DFT results

compound & symmetry & system & theory & remark & result \\
\hline
amorphous oxide with a metal composition of In:Ga:Zn = 3:1:1 & - & In atom (bonded to 5 O; 3.67 Å from the defect) at an O vacancy (charge 0; the missing O was bonded to 2 In and 1 Zn; nearest metals In at 1.3 Å, In at 2.2 Å, Zn at 2.8 Å, Ga at 3.2 Å and In at 3.5 Å) & LAK on r²SCAN geometries & such values missed their lab check, which had only other elements; a learned potential made the glass; includes a lasting rearrangement of the glass & ¹¹⁵In quadrupolar coupling constant C_Q -270 MHz \\
wurtzite GaN with Zn on 12.5% of the cation sites and Hf on 12.5% of the cation sites & - & stress-free, one quasi-random Ga36Zn6Hf6N48 cell, single domain & r2SCAN & not checked against measurements & piezoelectric tensor component e33 1.35 C/m2; piezoelectric tensor component e31 -0.52 C/m2; piezoelectric tensor component e15 -0.25 C/m2; substrate-clamped piezoelectric coefficient (e31,f) -1.04 C/m2 \\
aqueous Si–O scission in a SiF3-OSi(OH)3 cluster used to model SiO2 (H2O as the attacking species, F⁻ as the assisting anion) & - & plus 3 explicit H2O, etchant conc. 1 M, proceeding associatively & PBE0-D3(BJ)/SMD//B3LYP-D4 & this method missed its lab check; the change with temperature is unreliable & log10 of the Eyring rate constant per bond (s⁻¹) at 80 °C and 1 M etchant 2.5 \\
otherwise clean In0.25Ga0.75N(10-10) surface & - & reaction H* + H* → H2(g) (recombinative desorption) at two bonded surface atoms (Ga-H and N-H), surface cell area 1.39 nm² & ωB97M-V//r²SCAN+rVV10 & r2SCAN+rVV10 missed its lab check on barriers; one random arrangement of the alloy & activation energy barrier (E_a) 2.62 eV; reverse barrier height with respect to the products in their adsorbed state 0.82 eV \\
Si(2 1 1) & Fd-3m & 18.9 Å slab, relaxed in the 1×1 cell, a cut that shares one atomic plane's atoms between the two sides, for the Si atom 1.71 Å below the outermost atom & r2SCAN & may depend on the slab's thickness; the slab may have begun to change phase, so it may depend on the thickness & outward displacement from the ideal bulk position 0.13 Å; displacement parallel to the surface from the ideal bulk site 0.13 Å; partial charge from Bader analysis 0.06 e; d_min(Si-Si) 2.406 Å \\
Hf2Al & I4/mcm & DFT-r2SCAN optimised crystal structure & r²SCAN + Boltzmann transport with a constant mean free path & this method missed its lab check; so anisotropic that a polycrystal's value can lie far from the mean & single-band carrier concentration at 295 K from the absolute value of the mean R_H 3.15 ×10²² cm⁻³; ratio of Hall mobility to mean free path (in nm) at 295 K 1.47 cm²/Vs \\
P21/c monoclinic phase of ZrO2 with La dopants at 6.25% of cation sites and charge-neutralizing O vacancies at 1.56% of sites & - & coherent with the (001) plane of the polar phase at +1% biaxial strain, in its own most stable orientation, one SQS supercell (Zr30La2O63) & r2SCAN & not checked against measurements & minimum pseudocubic lattice parameter 5.150 Å; intermediate axis length of the pseudocubic unit cell 5.291 Å; largest of the three pseudocubic cell lengths 5.370 Å \\
reaction SiClI3* → SiI3* + Cl* on Si-terminated ZrSi2(021) (axes c < a < b) & - & - & harmonic transition-state theory on RPBE//rev-vdW-DF2 & the path may rise further; only an estimate, as no saddle converged; the reactant is unbound in this method, so this means little & log10 k_f(200 °C) in s⁻¹ 13.0; log10 k_f(300 °C) in s⁻¹ 13.1; log10 k_f(400 °C) in s⁻¹ 13.1 \\
Ni2Si & Pnma & off-center F on Ni's site, Ni 4c site with nearest-neighbor Si at 2.32 Å & r²SCAN + defect scattering theory & not checked against measurements & average residual resistivity per at.% over crystal directions, dilute limit 20.9 μΩ cm per at.%; residual resistivity increase per at.% of defects along [100], dilute limit 20.4 μΩ cm per at.%; residual resistivity increase per at.% of defects along [010], dilute limit 18.4 μΩ cm per at.%; dilute-limit defect resistivity per at.% for current along c 24.0 μΩ cm per at.% \\
Pd(100) with one Pd atom 3.9 Å below the surface replaced by Al & - & - & r²SCAN+rVV10 on rescaled rev-vdW-DF2 geometries & the same calculation in rev-vdW-DF2 missed its lab check on pure metals & Al_Pd defect formation energy with chemical potentials from solid Al and solid Pd -2.91 eV \\
amorphous In-Zn mixed oxide with a molar In-to-Zn ratio of 1:1 & - & H atom (neighbours Zn at 1.76 Å (which has 4 O), Zn at 1.83 Å (4 O); nearest O at 2.39 and 2.43 Å) with the most spin in its sphere at interstitial H (charge 0; as H on metal; nearest metals Zn at 1.8 Å, Zn at 1.8 Å, In at 2.9 Å, In at 3.0 Å and Zn at 3.2 Å) & r2SCAN & a learned potential made the glass; the structure isn't a minimum in HSE06; this form is never the stable one in HSE06 & ¹H isotropic hyperfine parameter a 738 MHz; smallest-magnitude eigenvalue of the ¹H hyperfine matrix 735 MHz; principal value of A(¹H) with the second-largest magnitude 739 MHz; ¹H A-tensor principal value (largest by absolute value) 740 MHz \\
isolated neutral Ca–Tl diatomic system & - & lowest-energy state found, with respect to the isolated atoms & scalar-relativistic PBE0 & not checked against measurements & pair interaction energy at an interatomic distance of 0.3 Å 9232.5 eV; pair interaction energy at an interatomic distance of 0.35 Å 6212.2 eV; pair interaction energy at an interatomic distance of 0.4 Å 4288.5 eV; pair interaction energy at an interatomic distance of 0.45 Å 3038.3 eV; pair interaction energy at an interatomic distance of 0.5 Å 2215.7 eV; pair interaction energy at an interatomic distance of 0.6 Å 1257.0 eV \\
HfZrO4 & Pc & Ga on Hf's site, polar orthorhombic phase, Hf and Zr in alternate (001) planes, charge +1, spin 1, about C1 symmetry, nucleus: Hf with 7 O at 2.02 to 2.23 Å, 3.76 Å from the atom with the most spin & HSE06 & a lower, rearranged state exists & net spin within the atom's Voronoi cell -0.018 electrons; site-projected net spin of s character (PAW sphere) -0.001 electrons; site-projected net spin of p character (PAW sphere) -0.001 electrons; d-orbital spin population in the atom's PAW sphere -0.017 electrons \\
(Mg, Zr)-codoped AlN in the rocksalt structure (4.17% and 4.17% of cation sites, respectively) & - & cell and ions relaxed to zero stress, single Al44Mg2Zr2N48 SQS cell & r²SCAN+rVV10 & not checked against measurements & lattice parameter a 4.081 Å \\
BaNiO3-type BaTiS3 & - & DFT-r2SCAN optimised crystal structure & r2SCAN & its Fermi surface is small, so slight doping could change this greatly; it has a gap, or nearly one, in some functional, so may be no metal & (ρ₀λ)_a, constant mean free path 431 ×10⁻¹⁶ Ω m²; ρλ along the c axis at constant λ 399 ×10⁻¹⁶ Ω m²; constant-mean-free-path ρλ (harmonic mean over the three principal axes) 419 ×10⁻¹⁶ Ω m² \\
amorphous In-Ga-Zn oxide (In:Ga:Zn = 10:1:1) & - & H atom (neighbours In at 1.76 Å (which has 4 O), In at 2.13 Å (5 O); nearest O at 2.84 and 2.86 Å) at interstitial H (charge -1; as H on metal; nearest metals In at 1.8 Å, In at 2.1 Å, Ga at 2.9 Å, In at 3.6 Å and In at 3.7 Å) & r2SCAN & such values missed their lab check, which had only other elements; a learned potential made the glass; usually not the lowest form at this charge & ²H NMR quadrupolar coupling parameter C_Q 0.056 MHz; EFG tensor asymmetry 0.35 \\
RuSi & Pm-3m & [110] tensile deformation with full transverse and shear relaxation & r2SCAN & past the first instability in r2SCAN & separation of the ruthenium–silicon neighbours most extended by the load at 7.5% applied tensile strain 2.646 Å; separation of the ruthenium–silicon neighbours most extended by the load at 10% applied tensile strain 2.689 Å; separation of the ruthenium–silicon neighbours most extended by the load at 12.5% applied tensile strain 2.732 Å; separation of the ruthenium–silicon neighbours most extended by the load at 15% applied tensile strain 2.775 Å; separation of the ruthenium–silicon neighbours most extended by the load at 17.5% applied tensile strain 2.818 Å; separation of the ruthenium–silicon neighbours most extended by the load at 20% applied tensile strain 2.862 Å \\
amorphous In-Ga oxide (In:Ga = 1:2) & - & O atom (bonded to 3 Ga; 3.46 Å from the defect) at interstitial H (charge -1; as H on metal; nearest metals In at 1.8 Å, Ga at 2.1 Å, Ga at 3.1 Å, Ga at 3.4 Å and Ga at 3.7 Å) & LAK on r²SCAN geometries & such values missed their lab check; a learned potential made the glass; usually not the lowest form at this charge & NQCC C_Q for ¹⁷O 4.61 MHz \\
gas-phase reaction MgCp(SiMe3) → MgCp + SiMe3 & - & - & a collision-limit estimate on r²SCAN-D4//PBE0-D3(BJ) & not checked against measurements & log10 of an upper bound on the high-pressure rate constant in s⁻¹ at 200 °C -6.4; log10 of an upper bound on the high-pressure rate constant in s⁻¹ at 300 °C -2.2; log10 of an upper bound on the high-pressure rate constant in s⁻¹ at 400 °C 0.8 \\
bare W(110) & - & tetrakis(dimethylamido)hafnium adsorbed on a full inhibitor layer of bis(dimethylamino)dimethylsilane (bound by SiMe2(NMe2)2 → SiC4H12N* + C2H6N*; 1.3 per nm²), 1.48 nm² cell & r²SCAN+rVV10 & not checked against measurements & E_ads of the molecule (negative = bound) -0.78 eV \\
polar orthorhombic (Pca21) HfO2 with In on 6.25% of the cation sites and compensating vacancies on 1.56% of the O sites & - & stress-free, one quasi-random Hf30In2O63 cell, uniform polarization reversal through the tetragonal structure & HSE06 on r²SCAN+rVV10 geometries & - & calculated band-gap energy (at the transition state) 5.2 eV \\
addition MoOCl4(g) + BCl3(g) → Mo(BCl2O)Cl5(g) & - & - & transition-state theory with Eckart tunneling on PW6B95-D3(BJ)//ωB97X-D3(BJ) & not checked against measurements; may be far slower at low pressure & log₁₀ of the rate coefficient in cm³ molecule⁻¹ s⁻¹ at 100 °C in the high-pressure limit -22.2; log₁₀ of the rate coefficient in cm³ molecule⁻¹ s⁻¹ at 200 °C in the high-pressure limit -20.7; log₁₀ of the rate coefficient in cm³ molecule⁻¹ s⁻¹ at 300 °C in the high-pressure limit -19.7; log₁₀ of the rate coefficient in cm³ molecule⁻¹ s⁻¹ at 400 °C in the high-pressure limit -18.9 \\
reaction TiCpCl3* + SiH3* → TiCpCl2* + SiH3Cl* on Si-terminated TiSi(210) (axes b < c < a) & - & - & RPBE//rev-vdW-DF2 & this method puts whole depositions too far uphill & reaction energy at infinite separation of the adsorbed species -0.24 eV \\
monoclinic (P21/c) ZrO2 with Sb on 18.8% of the cation sites and compensating vacancies on 4.69% of the O sites & - & stress-free, one quasi-random Zr26Sb6O61 cell & r²SCAN+rVV10 & - & mean Sb charge state from Bader partitioning, positive for electron loss 1.98 e; mean Zr charge state from Bader partitioning, positive for electron loss 2.68 e; mean O charge state from Bader partitioning, positive for electron loss -1.34 e \\
silylated SiO2 (α-cristobalite, (101) face) with 2.4 –OSi(CH₃)₃ and 2.4 residual OH per nm² & - & Cl atom (bonded to Ta; Cl-Ta 2.32 Å; one of 4 alike) of intact adsorbed TaCl5, adsorbate coverage of 0.61 per nm² & HSE06 ΔSCF on r²SCAN+rVV10 geometries & its lab check passed, but had no case like this; one of several forms of this termination & E_B(Cl 2p3/2) (adsorbate-free surface E_vac = 0, calibrated to one experimental line) 203.94 eV \\
fluorinated monoclinic HfO2(-111), with 18.3 F per nm² & - & band of the Hf-F stretch of F bonded to three Hf (mixed with the skeletal bend at Hf bonded to five F and four O; skeletal bend at Hf bonded to four F and three O; 5 modes per cell), 1.3 nm² supercell & rev-vdW-DF2 & such values missed their lab check in r2SCAN+rVV10; less sure, as it couples to atoms that were held & intensity-weighted band center in the harmonic approximation 368 cm^-1 \\
NbAs & I41md & free-standing 0.59 nm thick (001) film, 4 atomic layers, unlike faces with the top one Nb-terminated, with 8.3 N atoms/nm² adsorbed in an ordered layer on the top face, 300 K, current along the more conductive in-plane <100> axis & PBEsol + non-self-consistent spin-orbit coupling on rescaled r²SCAN geometries & not checked against measurements & Sharvin conductance per unit width with E_F shifted by -0.2 eV 6.13 G₀/nm; Sharvin conductance per unit width with E_F shifted by -0.1 eV 6.69 G₀/nm; Sharvin conductance per unit width with E_F shifted by +0.1 eV 4.78 G₀/nm; Sharvin conductance per unit width with E_F shifted by +0.2 eV 3.88 G₀/nm \\
F on O's site in amorphous In-Ga-Zn oxide (In:Ga:Zn = 5:1:6) & - & at an O site originally bonded to Zn at 1.99 Å, In at 2.05 Å, Zn at 2.12 Å, In at 2.31 Å, Fermi level at the conduction band minimum, against ½F2 and ½O2 & DD-PBE0 & a learned potential made the glass; not checked against measurements; one site in one model & ΔE_f (charge +1) -1.10 eV \\
t-phase (P42/nmc) HfO2 with 12.5% Si substitution on the cation sublattice in a clustered, adjacent-site configuration & - & supercell of Hf28Si4O64, σ_ij = 0 for all components & r²SCAN+rVV10 & the tetragonal cell is distorted, and is tetragonal only on average & effective coordination number (ECN) of Si 4.6; mean bond length of silicon atoms 1.710 Å; effective coordination number (ECN) of Hf 6.6; mean bond length of hafnium atoms 2.127 Å; effective coordination number (ECN) of O 2.9; mean bond length of oxygen atoms 2.029 Å \\
dual cation-doped m-Hf0.5Zr0.5O2 (P21/c) with Y on 6.25% and Ce on 3.12% of cation sites and charge-compensating vacancies on 1.56% of O sites & - & cell and ions relaxed to zero stress, single Zr15Hf14Y2CeO63 SQS cell & r2SCAN & - & mean static dielectric constant at fixed strain 19.1; lowest principal static κ at fixed strain 16.4; intermediate principal component of the static permittivity tensor (clamped) 19.5; largest principal static dielectric constant at fixed strain 21.3 \\
the reaction SiClCH3* → SiCH3* + Cl* on Si-terminated C54-TiSi2(111) & - & - & harmonic transition-state theory on RPBE//rev-vdW-DF2 & - & log10 k_f(200 °C) in s⁻¹ 8.6; log10 k_f(300 °C) in s⁻¹ 9.3; log10 k_f(400 °C) in s⁻¹ 9.9; base-10 logarithm of the per-site reverse rate constant in s⁻¹ at 300 °C and unit coverages 11.0 \\
PtTe & R-3m & DFT-r2SCAN optimised crystal structure & r2SCAN & without dispersion, so weakly bound layers or chains may lie too far apart & (ρ₀λ)_a, constant mean free path 10.4 ×10⁻¹⁶ Ω m²; ρλ along the c axis at constant λ 19.0 ×10⁻¹⁶ Ω m²; constant-mean-free-path ρλ (harmonic mean over the three principal axes) 12.3 ×10⁻¹⁶ Ω m² \\